First-principles data

decomposition of adsorbed (CH3)2NNH2 to adsorbed N(CH3)2 and adsorbed NH2 on Rh(111) with 9.9 preadsorbed F atoms per nm², 1.01 nm² cell by harmonic transition-state theory on r²SCAN+rVV10//rev-vdW-DF2 (remark: the same calculation in rev-vdW-DF2 missed its lab check on clean surfaces' barriers; the barrier may be too high, as the path starts above the reactants' lowest state; the slab's lower magnetic state isn't used; may be too fast, as any rise to the separated fragments isn't counted) -> log₁₀ of the forward rate constant kf (s⁻¹) at 200 °C -1.5, log₁₀ of the forward rate constant kf (s⁻¹) at 300 °C 0.9, log₁₀ of the forward rate constant kf (s⁻¹) at 400 °C 2.6
the reaction Ru(PF3)3* → Ru(PF3)2* + PF3* on Al/Ru-terminated RuAl(110) by harmonic transition-state theory on RPBE//rev-vdW-DF2 -> log₁₀ of the forward rate constant kf (s⁻¹) at 200 °C 12.2, log₁₀ of the forward rate constant kf (s⁻¹) at 300 °C 12.3, log₁₀ of the forward rate constant kf (s⁻¹) at 400 °C 12.4
the reaction SiH3CH3* → CH3* + SiH3* on Si-terminated CoSi2(111) precovered with 2.7 Me-amd per nm², 1.49 nm² cell, Me-amd: N,N'-dimethylacetamidinate by harmonic transition-state theory on RPBE//rev-vdW-DF2 (remark: the layer rearranges into a lower form than its reference; the layer has a lower arrangement that the search missed; counts from the reactant's rearranged layer; the top may be too high, as its layer is in a higher form than the reactant's; the barrier may be too low, as DFT didn't follow the whole path; the reactant is unbound in this method, so this means little) -> log₁₀ of the forward rate constant kf (s⁻¹) at 200 °C -11.2, log₁₀ of the forward rate constant kf (s⁻¹) at 300 °C -7.0, log₁₀ of the forward rate constant kf (s⁻¹) at 400 °C -4.0
the reaction Ir(acac)(CO)2* + O* → Ir(CO)2* + CH3C(O)2CHC(CH3)O* on Ir(111) precovered with 5.0 O per nm², 1.61 nm² cell, acac: acetylacetonate by harmonic transition-state theory on r²SCAN+rVV10//rev-vdW-DF2 (remark: the same calculation in rev-vdW-DF2 missed its lab check on clean surfaces' barriers; the barrier may be too high, as the path starts above the reactants' lowest state; only an estimate, as no saddle converged; may be too fast, as any rise to the separated fragments isn't counted) -> lg(kf/s⁻¹) at 200 °C, site-normalised, unit coverages -5.8, lg(kf/s⁻¹) at 300 °C, site-normalised, unit coverages -2.4, lg(kf/s⁻¹) at 400 °C, site-normalised, unit coverages 0.0
reaction HfH(cyclo[CCHCHCHCH])CpCl* → Hf(cyclo[CCHCHCHCH])CpCl* + H* on Hf/N-terminated HfN(100) by harmonic transition-state theory on rev-vdW-DF2 (remark: this method missed its lab check on barriers) -> log₁₀ of the forward rate constant kf (s⁻¹) at 200 °C 5.4, log₁₀ of the forward rate constant kf (s⁻¹) at 300 °C 6.8, log₁₀ of the forward rate constant kf (s⁻¹) at 400 °C 7.8, base-10 logarithm of the per-site reverse rate constant in s⁻¹ at 300 °C and unit coverages 10.1
reaction Ru(C6H6)(tmm)* + O* → Ru(cyclo[CCHCHCHCHCH])(tmm)* + OH* on Ru(0001) precovered with 10.1 O per nm², 1.59 nm² cell, tmm: trimethylenemethane by harmonic transition-state theory on optB88-vdW//rev-vdW-DF2 (remark: the same calculation in rev-vdW-DF2 missed its lab check on clean surfaces' barriers; only an estimate, as no saddle converged; may be too fast, as any rise to the separated fragments isn't counted) -> lg(kf/s⁻¹) at 200 °C, site-normalised, unit coverages 1.0, lg(kf/s⁻¹) at 300 °C, site-normalised, unit coverages 3.1, lg(kf/s⁻¹) at 400 °C, site-normalised, unit coverages 4.6
MoBr4* → MoBr3* + Br* on Mo(110) precovered with 10.7 H/nm², 1.12 nm² cell by harmonic transition-state theory on r²SCAN+rVV10//rev-vdW-DF2 (remark: the same calculation in rev-vdW-DF2 missed its lab check on clean surfaces' barriers; it may split as it lands; may be too fast, as any rise to the separated fragments isn't counted) -> log₁₀ of the forward rate constant kf (s⁻¹) at 200 °C 4.4, log₁₀ of the forward rate constant kf (s⁻¹) at 300 °C 5.8, log₁₀ of the forward rate constant kf (s⁻¹) at 400 °C 6.7
bond-breaking step CH2OH* → CH2* + OH* on η2-CuAl(001) (b < c < a) terminated in Al/Cu by harmonic transition-state theory on rev-vdW-DF2 (remark: this method missed its lab check on barriers) -> log₁₀ of the forward rate constant kf (s⁻¹) at 200 °C 7.5, log₁₀ of the forward rate constant kf (s⁻¹) at 300 °C 8.7, log₁₀ of the forward rate constant kf (s⁻¹) at 400 °C 9.5, base-10 logarithm of the per-site reverse rate constant in s⁻¹ at 300 °C and unit coverages -2.0
SiFN(CH3)2* dissociating to N(CH3)2* + SiF* on Mo/Si-terminated tetragonal MoSi2 (110) by harmonic transition-state theory on r²SCAN+rVV10//rev-vdW-DF2 (remark: the same calculation in rev-vdW-DF2 missed its lab check on barriers) -> log₁₀ of the forward rate constant kf (s⁻¹) at 200 °C 3.5, log₁₀ of the forward rate constant kf (s⁻¹) at 300 °C 5.2, log₁₀ of the forward rate constant kf (s⁻¹) at 400 °C 6.5, base-10 logarithm of the per-site reverse rate constant in s⁻¹ at 300 °C and unit coverages 7.9
the reaction Ni(acac)2* → Ni(CH3C(O)CHC(CH2)O)(acac)* + H* on Ni/Si-terminated NiSi(111) precovered with 5.2 Cl per nm², 1.54 nm² cell, acac: acetylacetonate by harmonic transition-state theory on optB88-vdW//rev-vdW-DF2 (remark: the same calculation in rev-vdW-DF2 missed its lab check on clean surfaces' barriers; the layer rearranges into a higher form than its reference, and a lower one may exist; the search may have missed a lower arrangement of the layer; may be too fast, as any rise to the separated fragments isn't counted) -> log₁₀ of the forward rate constant kf (s⁻¹) at 200 °C 0.2, log₁₀ of the forward rate constant kf (s⁻¹) at 300 °C 2.3, log₁₀ of the forward rate constant kf (s⁻¹) at 400 °C 3.9
H-loss step CH2* → CH* + H* on the ScSi(010) slab (Sc/Si-terminated, bulk cell edges c < a < b) by harmonic transition-state theory on RPBE//rev-vdW-DF2 -> log₁₀ of the forward rate constant kf (s⁻¹) at 200 °C 3.5, log₁₀ of the forward rate constant kf (s⁻¹) at 300 °C 5.2, log₁₀ of the forward rate constant kf (s⁻¹) at 400 °C 6.3, base-10 logarithm of the per-site reverse rate constant in s⁻¹ at 300 °C and unit coverages 2.9
CH3CCHCCH2(ads) → CH2CCH(ads) + CH3C(ads) on Al/Cu-terminated θ CuAl2(101) by harmonic transition-state theory on RPBE//rev-vdW-DF2 (remark: the surface itself rearranges; a much lower path may exist) -> log₁₀ of the forward rate constant kf (s⁻¹) at 200 °C -7.3, log₁₀ of the forward rate constant kf (s⁻¹) at 300 °C -3.8, log₁₀ of the forward rate constant kf (s⁻¹) at 400 °C -1.3, base-10 logarithm of the per-site reverse rate constant in s⁻¹ at 300 °C and unit coverages 2.4
reaction Si2H6* → SiH3SiH2* + H* on Ru/Si-terminated CsCl-type RuSi(110) precovered with 7.2 Cl per nm², 0.97 nm² cell by harmonic transition-state theory on optB88-vdW//rev-vdW-DF2 (remark: the same calculation in rev-vdW-DF2 missed its lab check on clean surfaces' barriers; the surface itself rearranges; the layer rearranges into a higher form than its reference, and a lower one may exist) -> log₁₀ of the forward rate constant kf (s⁻¹) at 200 °C 3.9, log₁₀ of the forward rate constant kf (s⁻¹) at 300 °C 5.5, log₁₀ of the forward rate constant kf (s⁻¹) at 400 °C 6.7
Al(C2H5)2Cl* → Al(C2H5)2* + Cl* on the Al-terminated D0₂₃ ZrAl3(110) surface by harmonic transition-state theory on optB88-vdW//rev-vdW-DF2 (remark: the same calculation in rev-vdW-DF2 missed its lab check on barriers; a reactant or product has no intact minimum) -> log₁₀ of the forward rate constant kf (s⁻¹) at 200 °C 11.1, log₁₀ of the forward rate constant kf (s⁻¹) at 300 °C 11.3, log₁₀ of the forward rate constant kf (s⁻¹) at 400 °C 11.5, log10 of the reactive uptake coefficient per gas-surface collision at T = 300 °C 0.0
reaction Ti(CH3CH(CH3)O)4* → Ti(CH3CH(CH3)O)3(CH3C(CH3)O)* + H* on Si-terminated C54-TiSi2(111) precovered with 13.2 H per nm², 1.82 nm² cell by harmonic transition-state theory on optB88-vdW//rev-vdW-DF2 (remark: the same calculation in rev-vdW-DF2 missed its lab check on clean surfaces' barriers; the surface itself rearranges; the layer has a lower arrangement that the search missed; the layer rearranges into a higher form than its reference, and a lower one may exist; the search may have missed a lower arrangement of the layer; may include a further rebuilding of the surface; may be too fast, as any rise to the separated fragments isn't counted) -> log₁₀ of the forward rate constant kf (s⁻¹) at 200 °C -3.7, log₁₀ of the forward rate constant kf (s⁻¹) at 300 °C -0.7, log₁₀ of the forward rate constant kf (s⁻¹) at 400 °C 1.4
CHCHNH2(ads) → CHCHNH(ads) + H(ads) on Al-terminated Ni2Al3(10-11) by harmonic transition-state theory on rev-vdW-DF2 (remark: this method missed its lab check on barriers) -> log₁₀ of the forward rate constant kf (s⁻¹) at 200 °C 5.3, log₁₀ of the forward rate constant kf (s⁻¹) at 300 °C 6.8, log₁₀ of the forward rate constant kf (s⁻¹) at 400 °C 7.9, base-10 logarithm of the per-site reverse rate constant in s⁻¹ at 300 °C and unit coverages -0.5